cassiterite (SnO2), substitutional Hg on the Sn site, in its lowest form at each charge / HSE06 (remark: the supercell may bias an open shell's anisotropy; it may have changed its form; not checked against measurements) / change in defect formation energy at +2% biaxial strain in the (001) plane for charge state -1, with the Fermi level at the VBM: -312 meV
zinc-blende ZnSe (F-43m), Fe on Zn's site, in its lowest form at each charge / HSE06 (remark: a doubtful electronic state; it may have changed its form; not checked against measurements) / formation energy at +2% (001) biaxial strain relative to the unstrained crystal, q = 0: -22 meV